Simulation summary

eta2-CuAl (C2/m), Sn_Cu (site 3 of 3), 1 out of 15
functional: r²SCAN
remark: doubtful
energy of substitution: 2.81 eV

Ti6CSb2 (Fm-3m), (101) surface, 9.6 Å film
functional: BEEF-vdW
remark: doubtful: it includes the strain energy of another functional's geometry
surface energy per unit area: 1.42 J m⁻²